DFT results

* MgYbGa4 (space group P-6m2, no. 187), Ca_{Yb} center, on 1 of 6 sublattice sites: r2SCAN a-axis length 4.356 Å, unit-cell parameter c 6.946 Å, ⟨d⟩ from the doped site to its 14 NNs 3.164 Å, volumetric strain based on volume per atom 0.486 %
* HfTaS2Se2, Ti_{Hf} center in a sheet, on 1 of 6 sublattice sites: r2SCAN a-axis length 3.551 Å, b-axis length 6.177 Å, distance between the outermost atomic planes 3.191 Å, ⟨d⟩ from the doped site to its 6 NNs 2.546 Å, relative change in area per atom -0.575 %
* SnZnSeTe (space group Cm, no. 8): r2SCAN+rVV10 a-axis length 12.10 Å, b-axis length 4.196 Å, unit-cell parameter c 4.441 Å
* AgCuAl2Te4 (space group I-4, no. 82), Bi_{Te} center, on 1 of 16 sublattice sites: r2SCAN a-axis length 6.174 Å, unit-cell parameter c 12.24 Å, ⟨d⟩ from the doped site to its 4 NNs 2.720 Å, volumetric strain based on volume per atom 0.497 %